Simulation summary

[r2SCAN+rVV10] YN(100) (Fm-3m)/CdS(11-20) (P6_3mc) interface: work of separation W_sep = 0.714 J/m2, d_min (film–substrate) = 2.36 Å, interface dipole potential = -1.96 eV
[r2SCAN+rVV10] Sr2TiO4(001) (I4/mmm)/WS2(0001) (P6_3/mmc) interface: work of separation W_sep = 0.439 J/m2, d_min (film–substrate) = 3.20 Å, interface dipole potential = -0.641 eV
[r2SCAN+rVV10] FeP2(101) (Pnnm)/LaOBr(001) (P4/nmm) interface: work of separation W_sep = 0.452 J/m2, d_min (film–substrate) = 2.54 Å, interface dipole potential = 0.681 eV
[r2SCAN+rVV10] Sr2In2O5(100) (Ima2)/GeTe(100) (Fm-3m) interface: work of separation W_sep = 2.18 J/m2, d_min (film–substrate) = 1.78 Å, interface dipole potential = -0.911 eV